formula; system; method; remark; result
amorphous SiO2 with 4.1 OH per nm²; "tris(cyclopentadienyl)lanthanum adsorbed on a full inhibitor layer of (dimethylamino)trimethylsilane (bound by SiMe3(NMe2) + H* → SiC3H9* + C2H7N; 2.8 per nm²), less one molecule per cell,, 1.45 nm² cell, gas at 10 Pa"; transition-state theory on rev-vdW-DF2//r2SCAN+rVV10; "not checked against measurements; one patch of a glass that a learned potential made; the slab has a lower form; with estimated vibrations"; log10(θ) at adsorption-desorption equilibrium for the intact molecule, 250 °C, reactions ignored -6.5
a-HfO2 (6.7 OH/nm²); "tetrakis(dimethylamido)hafnium adsorbed on a full inhibitor layer of butyl(dimethylamino)dimethylsilane (bound by SiMe2(nBu)(NMe2) + H* → SiC6H15* + C2H7N; 2.5 per nm²), less one molecule per cell,, 1.19 nm² periodic slab, gas held at 10 Pa"; transition-state theory on rev-vdW-DF2//r2SCAN+rVV10; "not checked against measurements; one patch of a glass that a learned potential made; with estimated vibrations"; log10(θ) at adsorption-desorption equilibrium for the intact molecule, 250 °C, reactions ignored -16.3
bare Ru(10-10); "reaction Ru(EtCp)2 → C14H17Ru* + H* (by C-H scission; Ru(EtCp)2 = bis(ethylcyclopentadienyl)ruthenium) at a full inhibitor layer of (dimethylamino)trimethylsilane (bound by SiMe3(NMe2) → SiC5H14N* + ½ H2; 2.2 per nm²), 0.92 nm² cell"; r2SCAN+rVV10; "not checked against measurements; r2SCAN+rVV10's magnetism here may be an artefact"; "transition-state energy relative to the separated reactants -0.28 eV; change in transition-state energy due to the inhibitor (inhibited − uninhibited, most favorable site on each) 3.21 eV; final-state energy with products adsorbed, relative to reactants at infinite separation -0.99 eV"
TiN(111), with a full layer of O in the places of the next N, and H on one O in three, carrying the product of O-H* + Ru(dmbd)(CO)3 → O-Ru(CO)3(dmbd·H)*; reaction Ru(CO)3(dmbd·H)* + H2 → Ru(CO)2(dmbd·H)(H2)* + CO, 0.93 nm² supercell; rev-vdW-DF2//r2SCAN+rVV10; "not checked against measurements; includes a rearrangement of the surface"; activation energy E_a referenced to the adsorbed state 0.71 eV
Cu(111) (clean surface); "reaction C8H20NSi* + H2O → SiMe2(nBu)(NMe2) + OH* at a full inhibitor layer of butyl(dimethylamino)dimethylsilane (bound by SiMe2(nBu)(NMe2) → SiC8H20N* + ½ H2; 1.3 per nm²), 1.48 nm² periodic slab, gas held at 10 Pa"; transition-state theory on optB88-vdW//r2SCAN+rVV10; r2SCAN+rVV10 missed its lab check on layers' densities and losses; "log₁₀ of the net reaction rate per surface site (s⁻¹) at 150 °C, side reactions ignored -7.8; log₁₀ of the net reaction rate per surface site (s⁻¹) at 250 °C, side reactions ignored -6.1; log₁₀ of the net reaction rate per surface site (s⁻¹) at 350 °C, side reactions ignored -4.9; log₁₀ of the net reaction rate per surface site (s⁻¹) at 450 °C, side reactions ignored -4.0"
bare W(110); "reaction [C4H9S]* + WF6 → F* + [C4H9S]WF5* at a full inhibitor layer of butanethiol (bound by BuSH → C4H9S* + ½ H2; 6.1 per nm²), less one molecule per cell,, 1.48 nm² cell"; rev-vdW-DF2//r2SCAN+rVV10; "not checked against measurements; the reference layer relaxed to a lower form"; "final-state energy with products adsorbed, relative to reactants at infinite separation -1.19 eV; reaction energy from the separated reactants to the separated products 2.43 eV"